Simulation summary

Q: What does r2SCAN give for HfCo4Rh (F-43m)?
A: The reflectance dip wavelength is 560 nm and the reflectance at the local minimum of the reflection spectrum is 53 %.

Task: estimate the r2SCAN+rVV10 result for LaSnSb2 (P4/nmm).
Answer: reflectance dip wavelength 520 nm and reflectance at the local minimum of the reflection spectrum 55 %

Q: What does r2SCAN give for YMg4Cu2 (Cmmm)?
A: The reflectance dip wavelength is 460 nm and the reflectance at the local minimum of the reflection spectrum is 64 %.

Task: estimate the r2SCAN result for BaZrPt (P4/nmm).
Answer: reflectance dip wavelength 520 nm and reflectance at the local minimum of the reflection spectrum 36 %

Q: What does r2SCAN give for MgNi6Ga5 (Cmmm)?
A: The reflectance dip wavelength is 580 nm and the reflectance at the local minimum of the reflection spectrum is 41 %.

Q: What does r2SCAN give for LaRuIn5 (P4/mmm)?
A: The reflectance dip wavelength is 670 nm and the reflectance at the local minimum of the reflection spectrum is 52 %.

Task: estimate the r2SCAN result for Sr2Pt4Al3Ge (P-4m2).
Answer: reflectance dip wavelength 690 nm and reflectance at the local minimum of the reflection spectrum 62 %

Q: What does r2SCAN give for Sc3Ir7B2 (Cmmm)?
A: The reflectance dip wavelength is 570 nm and the reflectance at the local minimum of the reflection spectrum is 50 %.

Task: estimate the r2SCAN result for Ca2ZnSn (Fm-3m).
Answer: reflectance dip wavelength 490 nm and reflectance at the local minimum of the reflection spectrum 46 %

Q: What does r2SCAN give for Ti6Sb2P (P-62m)?
A: The reflectance dip wavelength is 410 nm and the reflectance at the local minimum of the reflection spectrum is 44 %.

Q: What does r2SCAN give for Mg3Ir5B2 (P4/mbm)?
A: The reflectance dip wavelength is 530 nm and the reflectance at the local minimum of the reflection spectrum is 39 %.

Task: estimate the r2SCAN result for Au2InAl2 (P63/mmc).
Answer: reflectance dip wavelength 570 nm and reflectance at the local minimum of the reflection spectrum 56 %